Simulation summary

formula, symmetry, system, measured, theory, remark, result
Hf2ZrS6, C2/m, "sheet, 1 layer", -, vdW-DF-cx, -, calculated Eg (direct) 1.218 eV
SnTiSr2O6, I4/m, "(1 0 0) face, film thickness 11.2 Å", -, r²SCAN, -, calculated E_gap 3.16 eV
ZnHg4Te5, R3m, "(11-20) face, film thickness 9.1 Å", -, GGA-PBEsol, -, calculated E_gap 0.78 eV
Ga2InScN4, P1, -, -, GGA-PBE, doubtful: it includes the strain energy of another functional's geometry, "energy of mixing ΔE_mix (reference states: InGaN2 and ScGaN2, both in space group Cm) 0.266 meV per atom"
Si2CGe, R3m, "(11-20) face, film thickness 5.1 Å", -, GGA-PBEsol, -, γ_surf 0.88 J m-2
Al3PAsSb, Imm2, "(0 1 0) face, film thickness 8.2 Å", -, HSE, -, ionization potential (IP) 5.41 eV
copper(II) oxide, P4_2/mmc, "(1 0 1) face, film thickness 7.6 Å", "CuO (tenorite, C2/c): work function 5.3 eV", BLYP+U, -, work function φ 5.47 eV
ZnMgO2, Pmmm, "Au_Mg (site 1 of 2), 1/12 substitution", -, PET-OMat-S (machine-learned potential), -, substitutional energy 7.40 eV
YSc2InN4, I-4m2, "(100) surface, 9.3 Å film", -, DFT-LDA, -, electron affinity χ 2.84 eV
GaAlIn2As3Sb, Pm, "Hg_Al, 1/4 substitution", -, RPBE, doubtful: it includes the strain energy of another functional's geometry, substitutional energy 1.52 eV
Al2Ga2InAs5, Cm, -, -, PBE+D3, doubtful: it includes the strain energy of another functional's geometry, ΔHf -0.38 eV per atom
CdSnTe2, R-3m, "(11-20) face, film thickness 8.7 Å", -, DFT-LDA, -, work function φ 4.59 eV